r²SCAN+SOC gives a neutral indium vacancy (next to 3 Ag, 3 Au, 3 In and 2 Ni) in NiAuAgIn2 in P3m1 (30 atoms per supercell) a density of states within about 0.4 eV of the Fermi level of 0.489 states/eV per atom.

DFT-LDA gives Sc10In3Sb3 in P-62m a density of states within about 0.4 eV of the Fermi level of 0.870 states/eV per atom.